Computed values

N12 predicts that Cd substituting for Ga (site 1 of 3) in FeGa (R-3m) (1 in 13) (remark: doubtful: it includes the strain energy of another functional's geometry) has an energy of substitution of 2.60 eV. PBEsol predicts that HfZr2N (Cmc21) has a Debye temperature ΘD from the average sound velocity of 370.1 K. r2SCAN+rVV10 predicts that Ru substituting for S in GaS (R-3m) (1 in 14) has a unit-cell edge length a of 3.591 angstrom, a lattice parameter c of 22.13 angstrom, a ⟨d⟩ from the doped site to its 3 NNs of 2.534 angstrom and a ΔV_atom/V_atom of -4.670 %. r2SCAN predicts that Ni substituting for Pd in ScPdAuCu (I-4m2) (1 in 8) has an energy of substitution of 0.89 eV. HSE06 gives a Ca-for-La substitution in La2ZrO5 (Cmcm) (substituted fraction x = 1/8) a calculated largest energy gap near the Fermi level of 3.093 eV, a calculated energy of the lowest unoccupied state relative to the highest occupied state of 2.126 eV, a total spin magnetic moment of the cell of 1 μB and a largest local spin magnetic moment μ_spin of 0.741 μB. r2SCAN+D3(BJ) predicts that CdI2 (P-3m1) has an electron effective mass m* of 0.62 m_e. r2SCAN predicts that La6GeBi2Te3 (C2/m) has a DOS near EF (about ±0.4 eV) of 0.376 states/eV per atom. EAM (force field) gives the (10-11) surface of Ta6Co7 (R-3m) (4.1 Å film) a surface energy of 2.36 J m⁻². HSE06 gives a neutral Zr vacancy (6-fold site) in Zr3C2 (R-3m) (35-atom cell, C-rich) (remark: doubtful: it includes the strain energy of another functional's geometry) a formation energy E_f of 6.45 eV. r2SCAN predicts that a (100)-oriented RbKCdO2 surface (I4mm) (8.0 Å thick) has a calculated smallest direct gap of 1.657 eV. AM05 predicts that Zr5Si3 (P-31m) has a DOS near EF (about ±0.4 eV) of 0.535 states/eV per atom. r2SCAN predicts that W substituting for Ge in HfGeO4 (I41/a) (1 in 4) has a total spin magnetic moment of the cell of 2 μB and a largest local spin magnetic moment μ_spin of 0.977 μB.